{"compound": "monoclinic SrCd2C3N6", "space_group": "C2/m, monoclinic", "method": "TASK", "theoretical VBM–CBM gap [eV]": 3.8}
{"compound": "tetragonal TaCu3", "space_group": "I4/mmm, tetragonal", "system": "on the lattice of TaNi3", "method": "BEEF-vdW", "theoretical VBM–CBM gap [eV]": 0.0}
{"compound": "orthorhombic Nb11Os", "space_group": "Immm, orthorhombic", "method": "AM05", "theoretical VBM–CBM gap [eV]": 0.0}
{"compound": "Ni3Si", "space_group": "Fm-3m", "method": "HISS", "theoretical VBM–CBM gap [eV]": 0.0, "lab value": "Ni3Si (Pm-3m): band gap = 0 eV (metallic, no gap)"}
{"compound": "BaNi3", "space_group": "R-3m", "system": "+2% uniaxial strain along [0001], other dimensions held", "method": "DFT (PBEsol)", "theoretical VBM–CBM gap [eV]": 0.0}
{"compound": "tetragonal Rb2TeBr4", "space_group": "I4/mmm, tetragonal", "system": "on the lattice of Rb2SeBr4", "method": "DD-PBE0", "theoretical VBM–CBM gap [eV]": 4.0}
{"compound": "monoclinic Rb2NaRhI5Br", "space_group": "Cm, monoclinic", "method": "DFT (r2SCAN)", "theoretical VBM–CBM gap [eV]": 1.6}
{"compound": "tetragonal Mg3SnS4", "space_group": "P4/mmm, tetragonal", "method": "HSE12s", "theoretical VBM–CBM gap [eV]": 0.0}
{"compound": "tetragonal Mg4Zn3O7", "space_group": "I4/mmm, tetragonal", "system": "-4.5% biaxial strain in the (001) plane", "method": "hybrid DFT (HSE06)", "theoretical VBM–CBM gap [eV]": 3.4}
{"compound": "tetragonal Zr4AgCu", "space_group": "P4/mmm, tetragonal", "method": "LAK", "theoretical VBM–CBM gap [eV]": 0.0}
{"compound": "hexagonal AgCuFe2O4", "space_group": "P-6m2, hexagonal", "method": "HSE03", "remark": "doubtful: the run may have ended in a false, metastable or unconverged electronic or spin state", "theoretical VBM–CBM gap [eV]": 2.0}
{"compound": "monoclinic HfNiSi4", "space_group": "C2/m, monoclinic", "method": "r2SCAN-L", "theoretical VBM–CBM gap [eV]": 0.0}